HfSi31 (I-43m, No. 217) by r²SCAN, harmonic → r2SCAN wavenumber of the lowest Γ-point optical phonon (negative when imaginary) 70 cm-1, highest zone-centre mode frequency from r²SCAN, neglecting LO–TO splitting 506 cm-1, minimum r2SCAN phonon frequency at cell-doubling zone-boundary points (negative if imaginary) 57 cm-1, r2SCAN imaginary soft-mode frequency (most negative value, 0 if none) 0 cm-1, upper limit of the r2SCAN phonon spectrum 506 cm-1, mode-averaged phonon frequency ω_avg from the r2SCAN meta-GGA 321 cm-1